DFT-r2SCAN gives the (010) surface plane of double perovskite Ca₂AlTaO₆ (d_slab = 10.8 Å) a γ_surf of 1.63 J m-2.
SevenNet-0 (machine-learned potential) predicts that the (110) surface of Y2RuNi [P4/mmm] (9.5 Å film) has a γ_surf of 1.06 J m-2.
DFT-PBEsol gives the (101) surface of Sc2HfRu3 [P4/mmm] (12.1 Å film) a γ_surf of 2.54 J m-2.
DFT-r2SCAN gives the (001) surface plane of Y₂Pt [Pnma, orthorhombic] (d_slab = 13.1 Å) a γ_surf of 1.03 J m-2.
DFT-PBEsol predicts that the (001) surface of CaMgIn [P4/nmm] (16.4 Å film) (remark: doubtful) has a γ_surf of 0.53 J m-2.
DFT-PBEsol gives the (101) surface plane of ordered TiIn₀.₈Ga₀.₂ [P4/mmm, tetragonal] (d_slab = 11.6 Å) a γ_surf of 1.73 J m-2.
DFT-HSE06 gives the (101) surface of ZrRh5Al4 [P4/mmm] (8.7 Å film) (remark: doubtful: it includes the strain energy of another functional's geometry) a γ_surf of 2.57 J m-2.
HISS gives the (101̄0) surface plane of WNi₂ [P6/mmm, hexagonal] (d_slab = 14.0 Å) (remark: doubtful: it includes the strain energy of another functional's geometry) a γ_surf of 2.82 J m-2.
HSEsol predicts that the (110) surface plane of Ni₅CuAl₄ [P4/mmm, tetragonal] (d_slab = 6.1 Å) (remark: doubtful: it includes the strain energy of another functional's geometry) has a γ_surf of 1.92 J m-2.
HSE03 gives the (001) surface plane of Nb₂V₂C₃ [C2/m, monoclinic] (d_slab = 14.9 Å) (remark: doubtful: it includes the strain energy of another functional's geometry) a γ_surf of 2.40 J m-2.
r2SCAN+rVV10 predicts that the (110) surface of SrNi2In2 [C2/m] (11.4 Å film) has a γ_surf of 1.18 J m-2.
DFT-HSE06 predicts that the (112̄0) surface plane of Ta₄SnC₂As [P6̄m2, hexagonal] (d_slab = 8.1 Å) (remark: doubtful: it includes the strain energy of another functional's geometry) has a γ_surf of 2.36 J m-2.
DFT-r2SCAN predicts that the (001) surface plane of low-temperature orthorhombic NaCN [Pmmn, orthorhombic] (d_slab = 19.4 Å) has a γ_surf of 0.49 J m-2.
HISS predicts that the (101̄0) surface plane of Sc₂S₃ [R3̄c, rhombohedral] (d_slab = 3.7 Å) (remark: doubtful: it includes the strain energy of another functional's geometry) has a γ_surf of 0.51 J m-2.
optB88-vdW predicts that the (101) surface plane of La₂Rh₂Pd [P4/mbm, tetragonal] (d_slab = 5.1 Å) (remark: doubtful: it includes the strain energy of another functional's geometry) has a γ_surf of 1.25 J m-2.
DFT-r2SCAN gives the (010) surface plane of MgTe₂ [Pnnm, orthorhombic] (d_slab = 17.6 Å) a γ_surf of 0.33 J m-2.